Simulation summary

formula & space group & system & functional & result \\
\hline
SrNiRuSiGe & Imm2 & SL with (m, n) = (1, 1) & r2SCAN meta-GGA & mean Si–neighbor distance (4 nearest neighbors) 2.321 Å \\
HfZrSiGeSe8 & P2 & SL with (m, n) = (2, 2) & r2SCAN meta-GGA & mean Si–neighbor distance (4 nearest neighbors) 2.325 Å; mean Ge–neighbor distance (4 nearest neighbors) 2.423 Å \\
Zr2PtCo3Si2Ge2 & Pm & SL with (m, n) = (2, 2) & r2SCAN meta-GGA & mean Si–neighbor distance (4 nearest neighbors) 2.287 Å; mean Ge–neighbor distance (4 nearest neighbors) 2.331 Å \\